{"formula": "HI adsorbed on bare Co(0001)", "case": "coverage 1.19 per nm², reacted: split into I (on Co) and H (on Co), 1 I-H bond opened", "xc": "RPBE", "remark": "the same calculation in r2SCAN+rVV10 missed its lab check; other products may be lower", "adsorption energy of the reacted state relative to the gas-phase molecule (negative if exothermic) [eV]": -1.97}
{"formula": "the gas-phase dissociation TaMe2 → TaMe + CH3", "xc": "PBE0-D3(BJ)//ωB97X-D3(BJ)", "remark": "not checked against measurements", "BDE at 0 K [eV]": 3.14}